First-principles data

compound, space group, theory, mass per unit volume [g/cm³], signed distance to the hull of all other phases (positive above) [meV per atom]
Ni2Sc2O5, P2_1/c, r2SCAN+U, 5.21, 50